Task: estimate the SevenNet-l3i5 (machine-learned potential) result for lead calcium tin oxide (PbCaSn₂O₆) [P4/mmm].
Answer: lowest zone-center optical phonon frequency (negative if imaginary) -135.4 1/cm

Q: What does MACE-MPA-0 (machine-learned potential) give for In₃P₂As [P3m1]?
A: The lowest zone-center optical phonon frequency (negative if imaginary) is 46.66 1/cm.

Q: What does GFN1-xTB (tight binding) give for β-silicon nitride [P6₃/m] (at 10 GPa)?
A: The lowest zone-center optical phonon frequency (negative if imaginary) is 133.1 1/cm.

Q: What does PET-OMAD-S (machine-learned potential) give for lithium vanadium oxide (LiVO₂) [R3̄m] (uniaxial strain ∥ [0001]: -1%)?
A: The lowest zone-center optical phonon frequency (negative if imaginary) is 288.8 1/cm.

Task: estimate the PW91 result for B₂Te₅ [I4/m].
Answer: lowest zone-center optical phonon frequency (negative if imaginary) 85.73 1/cm

Q: What does PET-OMat-S (machine-learned potential) give for Co₃PdPt₃ intermetallic [R3]?
A: The lowest zone-center optical phonon frequency (negative if imaginary) is 97.87 1/cm.

Q: What does PET-OMat-S (machine-learned potential) give for K2TaNbO6 [P4/mmm] (-1.2% uniaxial strain along [001])?
A: The lowest zone-center optical phonon frequency (negative if imaginary) is -185.8 1/cm.

Task: estimate the MACE-MPA-0 (machine-learned potential) result for NiGeS₂ [P3̄m1].
Answer: lowest zone-center optical phonon frequency (negative if imaginary) 51.24 1/cm